First-principles data

When monoclinic Zr₆TiVN₂ (space group Cm) is calculated with DFT-PBEsol (remark: doubtful: the cell and its end members may not have kept one structure), the energy of mixing from Zr3TiN and Zr3VN in the C2/m structure is 5.173 meV/atom.